Q: What does r2SCAN give for Zr4CuGe (space group P4/mcc)?
A: The reflectance (450 nm) is 46 %, the reflectance (550 nm) is 56 %, the reflectance (633 nm) is 56 % and the reflectance (650 nm) is 56 %.

Task: estimate the r2SCAN result for Mg3Ni (space group Pnma).
Answer: reflectance (450 nm) 73 %, reflectance (550 nm) 72 %, reflectance (633 nm) 69 % and reflectance (650 nm) 69 %